First-principles data

| compound | symmetry | system | theory | work function [eV] |
|---|---|---|---|---|
| (010)-oriented ordered Zr0.5Ti0.5C surface | Pmmn, no. 59 | 4.5 Å thick layer | GGA-PBE | 3.26 |
| (100)-oriented PtNiGeSi surface | Pmn21, no. 31 | 3.5 Å thick layer | GGA-PBEsol | 4.86 |